NiCo2In3 (space group P4/mmm) / PBEsol+SOC / magnetization M 0.20 μB/atom
Tl4SiGe3P4 (space group Cm) / r2SCAN+SOC / heat of formation 0.13 eV/atom
Sn2NbTe2 (space group I4/mmm) / vdW-DF2 / heat of formation 0.22 eV/atom
MgYAlSn2 (space group P3m1) / PBEsol / heat of formation -0.35 eV/atom
L12 MnNi3 (space group Pm-3m), [110] axis strained uniaxially by +2% / r2SCAN / density 8.510 g/cm³ / average nearest-neighbor distance 2.507 Å / shortest Mn nearest-neighbour distance 2.507 Å / first-shell Mn bond distance (max.) 2.559 Å / ⟨ε⊥⟩ -0.524 %
Cs2RbTlPd2S4 (space group Cm) / r2SCAN (remark: without LO-TO splitting) / maximum zone-center phonon frequency (no LO-TO splitting) 314 cm-1
mohite (Cu2SnS3), under 9 GPa pressure / PBEsol (remark: without LO-TO splitting) / maximum zone-center phonon frequency (no LO-TO splitting) 394 cm-1
TiAuCuZn (space group F-43m) / r2SCAN / calculated energy band gap 0.00 eV
Al4CO4 (space group Cmc2_1), biaxially strained by +1% in the (001) plane, cell otherwise fixed / HSE06+BSE / refractive index n at 589 nm with electron-hole interaction 1.911; vs lab value: unstrained Al4CO4 (orthorhombic): refractive index = 2.01 (at 589 nm, greatest principal value)
FrGaO2 (space group I-42d), -3.6% equibiaxial strain in (001) / r2SCAN / volume per atom 18.1 Å³ per atom
LaInSe2 (space group R-3m) / PET-OMat-S (machine-learned potential) (remark: without LO-TO splitting) / maximum zone-center phonon frequency (no LO-TO splitting) 149 cm-1
Li2Bi2O2SSe (space group P4mm) / r2SCAN (remark: doubtful: it includes the strain energy of another functional's geometry) / heat of formation -1.24 eV/atom
Sn2HfTe6 (space group C2/m), using the Sn2TiTe6 cell parameters / HSE03+SOC / calculated energy band gap 0.00 eV
Pd2PtSn (space group P4/mmm), -1.5% equibiaxial strain in (001) / vdW-DF2 / calculated energy band gap 0.00 eV
Cs3Rb5Se4 (space group Pm) / r2SCAN / volume per atom 41.7 Å³ per atom
Co3NiSi8 (space group Pm-3m), +1.5% equibiaxial strain in (110) / PBEsol / bulk resistivity at room temperature 9.3 μΩ-cm
BaPt3Cu2 (space group P6/mmm) / PBEsol (remark: without LO-TO splitting) / maximum zone-center phonon frequency (no LO-TO splitting) 253 cm-1
LiZrSe2 (space group P-3m1), [0001] axis strained uniaxially by -0.75% / r2SCAN / unit cell dimension a 3.748 Å / c 6.617 Å / density 5.283 g/cm³ / average nearest-neighbor distance 2.721 Å / shortest Li nearest-neighbour distance 2.717 Å / first-shell Li bond distance (max.) 2.717 Å
ordered Ga0.4Al0.6As (space group Cm), [100] axis strained uniaxially by -0.8% / SevenNet-0 (machine-learned potential) / volume per atom 23.5 Å³ per atom
Ti2Sn (space group P6_3/mmc), under 8 GPa pressure / r2SCAN / unit cell dimension a 4.642 Å / c 5.508 Å / density 6.929 g/cm³ / average nearest-neighbor distance 2.705 Å / shortest Sn nearest-neighbour distance 2.680 Å / first-shell Sn bond distance (max.) 3.013 Å; vs lab value: Ti2Sn (hP6, P63/mmc) at ambient pressure: a = 4.65 Å
SrMg4S5 (space group C2/m) / r2SCAN / heat of formation -1.79 eV/atom
CuZn2Al (space group Pmm2) / r2SCAN+SOC / volume per atom 13.6 Å³ per atom
Sr2Zn (space group I4/mmm) / r2SCAN (remark: doubtful) / average DOS within approximately ±0.2 eV of the Fermi level 0.838 states/eV per atom / average vF 4.143 10⁵ m/s
Sr6Te5Se (space group C2/m) / HSE06 / directionally averaged hole effective mass (harmonic mean) 0.373 mₑ
MgHfIrZn (space group F-43m) / BLYP / heat of formation -0.64 eV/atom
Hf5AlN4 (space group I4/m), under 6 GPa pressure / r2SCAN / calculated energy band gap 0.00 eV
L12 Fe3Ga, +1.5% shear, axes [001] and [110] / PBEsol (remark: without LO-TO splitting) / maximum zone-center phonon frequency (no LO-TO splitting) 302 cm-1
Hf6NiSb2 (space group P-62m) / BEEF-vdW / average DOS within approximately ±0.2 eV of the Fermi level 0.589 states/eV per atom
NaIn3P2Te2 (space group P-4m2), using the AgIn3P2Te2 cell parameters / HISS+SOC / calculated Eg^dir 1.767 eV
Ga3PAs2 (space group P3m1), +0.5% uniaxial strain along [0001] / PBEsol / strain-induced change in total energy 0.173 meV per atom / applied uniaxial stress (σ > 0 for tension) 0.706 GPa
ordered Zn0.2Cd0.8Se (space group I-4) / PET-OMAD-S (machine-learned potential) / single-crystal elastic constant C44 24.98 GPa / Poisson's ratio (Hill) 0.354 / longitudinal wave speed cL in a polycrystal 3.694 km/s / transverse acoustic velocity vT in polycrystalline form 1.757 km/s / Debye temperature (elastic) 196.5 K
BaGeAs2O8 (space group C2/m), -0.5% equibiaxial strain in (001) / HSE06 / volume per atom 14.1 Å³ per atom